Within DFT (r2SCAN), Ca5Ir19Si12 (space group P-62m) is found to have a formation energy of -0.89 eV per atom. hexagonal Rb$_{3}$Cr$_{2}$Br$_{9}$ (space group P6$_{3}$/mmc, #194) was studied in r2SCAN+U+rVV10, where its energy above hull equals 0.0 meV/atom and its density equals 4.21 g/cm³.